Computed values

Crystal; Symmetry; Case; Method; Remark; Result
Ti2CN; I41/amd; vacancy-assisted zirconium migration, alloy with ordered site occupancy, diffusing atom at a Ti lattice site, forming a pair with a missing Ti atom; DFT (r2SCAN); -; "QTAIM charge of Zr in the ground-state configuration 2.08 e; magnetic moment of the zirconium atom in the minimum-energy configuration 0 μB; relaxation volume Ω_rel of the lowest-energy state 4.5 Å^3; shortest Zr-N distance in the lowest-energy state 2.16 angstrom; shortest Zr-C distance in the lowest-energy state 2.18 angstrom"
bare Cu(100); -; ordered monolayer of the thiol C11H22S (R-SH → RS* + ½ H2, R = undec-10-enyl), 3.94 molecules per nm², 1 per cell; r2SCAN+rVV10 on rev-vdW-DF2 geometries; "this kind of calculation missed its lab check; without the metal adatoms that real thiolates bind; such changes were mostly too negative"; work function change upon coating -1.23 eV
activated complex in the gas-phase protolytic reaction between W(CH3)6 and HBr that yields W(CH3)5Br and CH4; -; singlet pathway; ωB97X-D3(BJ); -; "distance between the H and C atoms of the bond being made 1.75 angstrom; forming-bond H-C Mayer BO 0.14"
gaseous SiMe(OMe)2; -; name: dimethoxo(methyl)silicon; binary-encounter-Bethe (BEB) theory on Hartree-Fock orbitals with an ωB97M-V threshold; this method missed its lab check; total electron-impact ionization cross section at the peak 14.2 Å²
sublimation Hf2(C8H20N2Si)4(s) → Hf2(C8H20N2Si)4(g) (C8H20N2Si has SMILES CC(C)[N-][Si](C)(C)[N-]C(C)C); -; molecular solid, space group: P21/c, formula units per primitive cell: 4, packing: hypothetical, from the Zr analog; rev-vdW-DF2; "this method missed its lab check on differences between like compounds; this functional's sublimation energies depend on the pseudopotentials"; "ΔE_sub (static, no vibrations) 193.2 kJ/mol; molar enthalpy of sublimation at T = 298 K, taken as the electronic sublimation energy minus 2RT 188.2 kJ/mol; intermolecular cohesive energy (molecules fixed in their crystal conformation) 202.4 kJ/mol; molecular relaxation energy (gas-phase minimum minus isolated molecule at its crystal geometry) -9.2 kJ/mol"
gas-phase ion-pair formation e⁻ + SiBr(OMe)3 → SiBr(OMe)2⁻ + OCH3⁺ (rearranged) + e⁻; -; -; CCSD(T)//ωB97X-D3(BJ); not checked against measurements; thermodynamic energy threshold E_thr at 0 K 10.21 eV
strontium- and germanium-codoped wurtzite GaN, with 4.17% and 4.17% of cation sites occupied, respectively; -; fully relaxed, one Ga44Sr2Ge2N48 SQS, lowest unconstrained polarization switching pathway found for 48 f.u.; DFT (LDA); not checked against measurements; polarization reversal barrier 108.6 meV per formula unit
zinc- and hafnium-codoped wurtzite AlN, with 8.33% and 8.33% of cation sites occupied, respectively; -; uniform switching path through layered-hexagonal, (0001) film, ε_biax = -1%, one quasirandom Al40Zn4Hf4N48 cell; DFT (LDA); "the same calculation in r2SCAN+rVV10 missed its lab check; real films switch at far lower fields"; "intrinsic switching field from the maximum slope of the energy path, forward 33.8 MV/cm; intrinsic coercive field for backward switching, from the steepest slope of the energy path 33.8 MV/cm"